Compound  Case  Method  Remark  ¹⁷O quadrupole coupling constant (C_Q) [MHz]
In-Ga-Zn oxide (amorphous, 2:3:1 metal atomic ratio)  O atom (bonded to 2 In and 1 Ga; 3.22 Å from the defect) at interstitial H (charge +1; as a hydroxyl; nearest metals Ga at 2.4 Å, Zn at 2.8 Å, In at 2.8 Å, In at 3.4 Å and In at 3.5 Å)  HSE06 on r²SCAN geometries  such values missed their lab check; a learned potential made the glass  5.28